{"compound": "the reaction CH3CCHCCH3* → CH3CCHCCH2* + H* on Co/Si-terminated CoSi2(110)", "method": "optB88-vdW//rev-vdW-DF2", "remark": "the same calculation in rev-vdW-DF2 missed its lab check", "forward barrier E_a,fwd, referenced to the adsorbed reactant [eV]": 1.17}
{"compound": "the reaction CH3CH(CH3)OH* → CH3CH(CH3)O* + H* on Ir(111) precovered with 3.1 acac per nm²", "system": "1.61 nm² cell, acac: acetylacetonate", "method": "rev-vdW-DF2", "remark": "this method missed its lab check on clean surfaces' barriers; the layer has a lower arrangement that the search missed; the search may have missed a lower arrangement of the layer", "forward barrier E_a,fwd, referenced to the adsorbed reactant [eV]": 0.94, "E_TS − E(gas-phase reactant) [eV]": 0.41}
{"compound": "reaction Cu(dmap)2* → Cu(CH3N(CH3)CH2CH(CH2)O)(dmap)* + H* on Al-terminated θ-CuAl2(001) precovered with 3.8 CH3 per nm²", "system": "1.83 nm² cell, dmap: 1-dimethylamino-2-propoxide", "method": "rev-vdW-DF2", "remark": "this method missed its lab check on clean surfaces' barriers; the surface itself rearranges; the layer rearranges into a higher form than its reference, and a lower one may exist; a pose with a barely broken bond is lower; an adsorbed state may be short-lived; the search may have missed a lower arrangement of the layer", "forward barrier E_a,fwd, referenced to the adsorbed reactant [eV]": 1.50}
{"compound": "the reaction HCOOH* → HCOO* + H* on Rh(111) precovered with 1.3 acac per nm²", "system": "1.57 nm² cell, acac: acetylacetonate", "method": "rev-vdW-DF2", "remark": "this method missed its lab check on clean surfaces' barriers", "forward barrier E_a,fwd, referenced to the adsorbed reactant [eV]": 0.42, "transition-state energy relative to the separately adsorbed products [eV]": 1.08}
{"compound": "the reaction Ru(acac)2(CO)2* → Ru(acac)2(CO)* + CO* on Ru(0001) precovered with 15.7 Zn per nm²", "system": "1.59 nm² cell, acac: acetylacetonate", "method": "RPBE//rev-vdW-DF2", "remark": "the reactant is unbound in this method, so this means little", "forward barrier E_a,fwd, referenced to the adsorbed reactant [eV]": 3.30}
{"compound": "the reaction CCCCC* → CCC* + C2* on Al/Cu-terminated η2-CuAl(001) (axes b < c < a)", "method": "rev-vdW-DF2", "remark": "this method missed its lab check; the barrier may be far too high, as the path may not begin at the reactant's lowest pose", "forward barrier E_a,fwd, referenced to the adsorbed reactant [eV]": 1.74}
{"compound": "decomposition of surface-bound MoOCl3 to surface-bound MoCl3 and O on Mo(110) already carrying 10.7 O adatoms per nm²", "system": "lateral cell area: 1.12 nm²", "method": "RPBE//rev-vdW-DF2", "remark": "the layer rearranges into a higher form than its reference, and a lower one may exist; an adsorbed state may be short-lived; it may split as it lands; a ligand has nearly left the adsorbed molecule; the layer has a lower arrangement that the search missed; the barrier may be far too high, as the path may not begin at the reactant's lowest pose; only an estimate, as no saddle converged", "forward barrier E_a,fwd, referenced to the adsorbed reactant [eV]": 1.95}
{"compound": "the reaction Al(CH3)2F* → Al(CH3)F* + CH3* on Al-terminated Ni2Al3(10-11)", "method": "optB88-vdW//rev-vdW-DF2", "remark": "the same calculation in rev-vdW-DF2 missed its lab check", "forward barrier E_a,fwd, referenced to the adsorbed reactant [eV]": 0.31, "E_TS − E(gas-phase reactant) [eV]": -1.51}
{"compound": "C2H4* → 2 CH2* on Hf/N-terminated HfN(100)", "method": "r²SCAN+rVV10//rev-vdW-DF2", "remark": "the same calculation in rev-vdW-DF2 missed its lab check", "forward barrier E_a,fwd, referenced to the adsorbed reactant [eV]": 1.66, "E_TS − E(gas-phase reactant) [eV]": 0.20}
{"compound": "the reaction COH* → CO* + H* on Al-terminated NiAl(100)", "method": "rev-vdW-DF2", "remark": "this method missed its lab check; only an estimate, as no saddle converged", "forward barrier E_a,fwd, referenced to the adsorbed reactant [eV]": 0.70}
{"compound": "surface reaction Al(CH3)2ClF_ads → Al(CH3)ClF_ads + CH3_ads at the Al/Ru-terminated (110) surface of RuAl", "method": "rev-vdW-DF2", "remark": "this method missed its lab check; an adsorbate has partly split; the barrier may be too low, as DFT didn't follow the whole path", "forward barrier E_a,fwd, referenced to the adsorbed reactant [eV]": 0.23}